With ωB97M-V/C-PCM//B3LYP-D4, we obtain for the reaction in which H<sub>2</sub>O<sub>2</sub> in water oxidizes the silicon–germanium bond of the SiGe model cluster Si(GeH<sub>3</sub>)<sub>2</sub>F-GeH<sub>3</sub> (3 further explicit waters, etchant at 1 mol/L, multistep oxidation) (remark: this method missed its lab check; the change with temperature is unreliable; ωB97M-V's barriers for Ge and SiGe are far above those from measured etch rates) a log10 of the Eyring rate constant per bond (s⁻¹) at 80 °C and 1 M etchant of -1.2. Calculations on the cleavage of the Si–N bond by aqueous HF<sub>2</sub>⁻ in the Si(OH)<sub>3</sub>-NHSi(CH<sub>3</sub>)<sub>3</sub> cluster model of SiCN (3 further explicit waters, etchant at 1 mol/L, associative path) with ωB97M-V/C-PCM//B3LYP-D4 (remark: this method missed its lab check; the change with temperature is unreliable; ωB97M-V's Si-N barriers are far below those from measured etch rates) yield a log10 of the Eyring rate constant per bond (s⁻¹) at 80 °C and 1 M etchant of 2.9. Calculations on the breaking of the Si-O bond in a cluster model of SiO<sub>2</sub>, Si(OH)<sub>3</sub>-OSiH<sub>3</sub>, on reaction with H<sub>3</sub>PO<sub>4</sub> in the aqueous phase (3 further explicit waters, etchant at 1 mol/L, associative path) with ωB97M-V/C-PCM//B3LYP-D4 (remark: this method missed its lab check; the change with temperature is unreliable) yield a log10 of the Eyring rate constant per bond (s⁻¹) at 80 °C and 1 M etchant of 0.6 and a log10 of the Eyring rate constant per bond (s⁻¹) at 160 °C and 1 M etchant of 0.8. With PBE0-D3(BJ)/SMD//B3LYP-D4, we obtain for the aqueous cleavage of the Ge-Ge bond of GeH2(GeH3)-GeH3 (a cluster model of germanium) by HF with acetic acid (3 further explicit waters, etchant at 1 mol/L, its parts already together, direct path with no adduct) (remark: this method missed its lab check; the change with temperature is unreliable; ωB97M-V's barriers for Ge and SiGe are far above those from measured etch rates) a base-10 logarithm of the per-bond Eyring rate in s⁻¹ at 80 °C and a pre-associated etchant concentration of 1 mol L⁻¹ of -12.3. Calculations on the aqueous cleavage of the Si-N bond of Si(CH3)(OH)2-NHSiH3 (a cluster model of SiCN) by F⁻ (3 further explicit waters, etchant at 1 mol/L, associative path) with LC-ωPBE-D3(BJ)/SMD//B3LYP-D4 (remark: this method missed its lab check; the change with temperature is unreliable; ωB97M-V's Si-N barriers are far below those from measured etch rates) yield a log10 of the Eyring rate constant per bond (s⁻¹) at 80 °C and 1 M etchant of -1.0. Calculations on F⁻-mediated hydrolysis of the Si–O linkage in the SiO<sub>2</sub> model compound Si(OH)F<sub>2</sub>-OSiH<sub>3</sub> under aqueous conditions (3 further explicit waters, etchant at 1 mol/L, associative path) with r²SCAN-D4/SMD//B3LYP-D4 (remark: this method missed its lab check; the change with temperature is unreliable) yield a log10 of the Eyring rate constant per bond (s⁻¹) at 80 °C and 1 M etchant of 4.4. Calculations on the aqueous oxidation of the Si-Ge bond of SiH3-GeH3 (a cluster model of SiGe) by peracetic acid (3 further explicit waters, etchant at 1 mol/L, one-step oxidation) with r²SCAN-D4/SMD//B3LYP-D4 (remark: this method missed its lab check; the change with temperature is unreliable; ωB97M-V's barriers for Ge and SiGe are far above those from measured etch rates) yield a log10 of the Eyring rate constant per bond (s⁻¹) at 80 °C and 1 M etchant of 0.6. Calculations on Si(OSiH<sub>3</sub>)<sub>2</sub>(OH)–OSiH<sub>3</sub> + H2O (aqueous Si–O cleavage assisted by H<sub>2</sub>SO<sub>4</sub>, SiO<sub>2</sub> cluster model) (3 further explicit waters, etchant at 1 mol/L, its parts already together, associative path) with r²SCAN-D4/SMD//B3LYP-D4 (remark: this method missed its lab check; the change with temperature is unreliable) yield a base-10 logarithm of the per-bond Eyring rate in s⁻¹ at 80 °C and a pre-associated etchant concentration of 1 mol L⁻¹ of 0.3 and a base-10 logarithm of the per-bond Eyring rate in s⁻¹ at 160 °C and a pre-associated etchant concentration of 1 mol L⁻¹ of 0.7. Calculations on the aqueous cleavage of the Si-Si bond of Si(SiH3)3-SiH3 (a cluster model of silicon) by water (3 further explicit waters, in pure water, direct path with no adduct) with r²SCAN-D4/SMD//B3LYP-D4 (remark: this method missed its lab check; the change with temperature is unreliable) yield a per-bond log10 TST rate (rate in s⁻¹) in water alone at T = 80 °C of -10.6 and a per-bond log10 TST rate (rate in s⁻¹) in water alone at T = 160 °C of -7.6. Calculations on Sn(OH)<sub>2</sub>F–OSn(OH)<sub>3</sub> + H2O (aqueous Sn–O cleavage, SnO<sub>2</sub> cluster model) (3 further explicit waters, in pure water, hydrolysis) with PBE0-D3(BJ)/SMD//B3LYP-D4 (remark: this method missed its lab check; the change with temperature is unreliable; the metal has fewer neighbors than in many solids, so may react far more easily than its film; the metal may hold too few waters; ωB97M-V's barriers on metals are below measured ones; forms with a further bridge, which can be much lower, were left out) yield a per-bond log10 TST rate (rate in s⁻¹) in water alone at T = 80 °C of 7.0 and a per-bond log10 TST rate (rate in s⁻¹) in water alone at T = 160 °C of 8.0. Calculations on the aqueous cleavage of the Si-O bond of Si(CH2Cl)(OH)2-OSiH3 (a cluster model of a low-k film or a silane's monolayer) by HF2⁻ (3 further explicit waters, etchant at 1 mol/L, associative path) with PBE0-D3(BJ)/SMD//B3LYP-D4 (remark: this method missed its lab check; the change with temperature is unreliable) yield a log10 of the Eyring rate constant per bond (s⁻¹) at 80 °C and 1 M etchant of 2.4. Calculations on Si-Si bond cleavage in Si(SiH<sub>3</sub>)<sub>3</sub>-SiH<sub>3</sub> (a cluster model of silicon) by F⁻ in aqueous solution (3 further explicit waters, etchant at 1 mol/L, direct path with no adduct) with PBE0-D3(BJ)/SMD//B3LYP-D4 (remark: this method missed its lab check; the change with temperature is unreliable) yield a log10 of the Eyring rate constant per bond (s⁻¹) at 80 °C and 1 M etchant of -8.9. Calculations on the aqueous cleavage of the Si-O bond of Si(NHSiH3)2(OH)-OSiH3 (a cluster model of silicon oxynitride) by acid hydrolysis with H3O⁺ (3 further explicit waters, etchant at 1 mol/L, associative path) with ωB97M-V/C-PCM//B3LYP-D4 (remark: this method missed its lab check; the change with temperature is unreliable) yield a log10 of the Eyring rate constant per bond (s⁻¹) at 80 °C and 1 M etchant of 1.3 and a log10 of the Eyring rate constant per bond (s⁻¹) at 160 °C and 1 M etchant of 1.3. With ωB97M-V/C-PCM//B3LYP-D4, we obtain for the aqueous cleavage of the Si-N bond of Si(CH2SiH3)(OH)2-NHSiH3 (a cluster model of SiCN) by HF with H3O⁺ (3 further explicit waters, etchant at 1 mol/L, its parts already together, associative path) (remark: this method missed its lab check; the change with temperature is unreliable; ωB97M-V's Si-N barriers are far below those from measured etch rates) a base-10 logarithm of the per-bond Eyring rate in s⁻¹ at 80 °C and a pre-associated etchant concentration of 1 mol L⁻¹ of 8.8. Calculations on the reaction of Ge(OH)<sub>3</sub>-OH with HF in water that breaks the Ge-O bond (3 further explicit waters, etchant at 1 mol/L, associative path) with r²SCAN-D4/SMD//B3LYP-D4 (remark: this method missed its lab check; the change with temperature is unreliable) yield a log10 of the Eyring rate constant per bond (s⁻¹) at 80 °C and 1 M etchant of 7.1. Calculations on the aqueous cleavage of the In-As bond of InCl2(H2O)-AsH2 (a cluster model of InAs) by H3PO4 (3 further explicit waters, etchant at 1 mol/L, a path on which the metal first binds the new group) with r²SCAN-D4/SMD//B3LYP-D4 (remark: this method missed its lab check; the change with temperature is unreliable; the metal has fewer neighbors than in many solids, so may react far more easily than its film; the metal may hold too few waters; ωB97M-V's barriers on metals are below measured ones) yield a log10 of the Eyring rate constant per bond (s⁻¹) at 80 °C and 1 M etchant of 4.1 and a log10 of the Eyring rate constant per bond (s⁻¹) at 160 °C and 1 M etchant of 3.7. Calculations on the cleavage of the Ga–O bond by aqueous OH⁻ in the Ga(OH)F(H<sub>2</sub>O)-OGa(OH)<sub>2</sub>(H<sub>2</sub>O) cluster model of Ga<sub>2</sub>O<sub>3</sub> (3 further explicit waters, etchant at 1 mol/L, hydrolysis) with PBE0-D3(BJ)/SMD//B3LYP-D4 (remark: this method missed its lab check; the change with temperature is unreliable; the metal has fewer neighbors than in many solids, so may react far more easily than its film; the metal may hold too few waters; ωB97M-V's barriers on metals are below measured ones; forms with a further bridge, which can be much lower, were left out) yield a log10 of the Eyring rate constant per bond (s⁻¹) at 80 °C and 1 M etchant of 9.0. With PBE0-D3(BJ)/SMD//B3LYP-D4, we obtain for the breaking of the Si-Ge bond in a cluster model of SiGe, SiH(GeH<sub>3</sub>)(SiH<sub>3</sub>)-GeH<sub>3</sub>, on reaction with HF in the aqueous phase (3 further explicit waters, etchant at 1 mol/L, associative path) (remark: this method missed its lab check; the change with temperature is unreliable; ωB97M-V's barriers for Ge and SiGe are far above those from measured etch rates) a log10 of the Eyring rate constant per bond (s⁻¹) at 80 °C and 1 M etchant of -5.1. With LC-ωPBE-D3(BJ)/SMD//B3LYP-D4, we obtain for H<sub>3</sub>PO<sub>4</sub>-mediated hydrolytic cleavage of the Si–Si bond of the silicon model cluster SiH<sub>2</sub>(SiH<sub>3</sub>)-SiH<sub>3</sub> in water (3 further explicit waters, etchant at 1 mol/L, direct path with no adduct) (remark: this method missed its lab check; the change with temperature is unreliable) a log10 of the Eyring rate constant per bond (s⁻¹) at 80 °C and 1 M etchant of -10.8 and a log10 of the Eyring rate constant per bond (s⁻¹) at 160 °C and 1 M etchant of -8.1. With ωB97M-V/C-PCM//B3LYP-D4, we obtain for the aqueous cleavage of the Si-O bond of Si(OH)3-OPO(OH)2 (a cluster model of phosphosilicate glass) by F⁻ (3 further explicit waters, etchant at 1 mol/L, associative path) (remark: this method missed its lab check; the change with temperature is unreliable) a log10 of the Eyring rate constant per bond (s⁻¹) at 80 °C and 1 M etchant of 8.5. Calculations on Ti–N bond breaking by H<sub>2</sub>PO<sub>4</sub>⁻(aq) in the Ti(OH)<sub>3</sub>-NHTi(OH)<sub>3</sub> cluster model of an oxidized Ti nitride surface (3 further explicit waters, etchant at 1 mol/L, a path on which the metal first binds the new group) with PBE0-D3(BJ)/SMD//B3LYP-D4 (remark: this method missed its lab check; the change with temperature is unreliable; the metal has fewer neighbors than in many solids, so may react far more easily than its film; the metal may hold too few waters; ωB97M-V's barriers on metals are below measured ones; forms with a further bridge, which can be much lower, were left out) yield a log10 of the Eyring rate constant per bond (s⁻¹) at 80 °C and 1 M etchant of 9.4 and a log10 of the Eyring rate constant per bond (s⁻¹) at 160 °C and 1 M etchant of 10.3. With r²SCAN-D4/SMD//B3LYP-D4, we obtain for the aqueous cleavage of the As-O bond of As(OH)2-OAs(OH)2 (a cluster model of the native oxide of a III-V compound of As) by HF2⁻ (3 further explicit waters, etchant at 1 mol/L, direct path with no adduct) (remark: this method missed its lab check; the change with temperature is unreliable) a log10 of the Eyring rate constant per bond (s⁻¹) at 80 °C and 1 M etchant of 4.7. With PBE0-D3(BJ)/SMD//B3LYP-D4, we obtain for the cleavage of the Ge–O bond by aqueous HF<sub>2</sub>⁻ in the Ge(OH)F<sub>2</sub>-OGe(OH)<sub>3</sub> cluster model of GeO<sub>2</sub> (3 further explicit waters, etchant at 1 mol/L, associative path) (remark: this method missed its lab check; the change with temperature is unreliable) a log10 of the Eyring rate constant per bond (s⁻¹) at 80 °C and 1 M etchant of 7.8. Calculations on the aqueous cleavage of the B-O bond of B(OH)2-OSi(OH)3 (a cluster model of borosilicate glass) by HF with H3PO4 (3 further explicit waters, etchant at 1 mol/L, its parts already together, associative path) with LC-ωPBE-D3(BJ)/SMD//B3LYP-D4 (remark: this method missed its lab check; the change with temperature is unreliable) yield a base-10 logarithm of the per-bond Eyring rate in s⁻¹ at 80 °C and a pre-associated etchant concentration of 1 mol L⁻¹ of 2.9 and a base-10 logarithm of the per-bond Eyring rate in s⁻¹ at 160 °C and a pre-associated etchant concentration of 1 mol L⁻¹ of 2.6.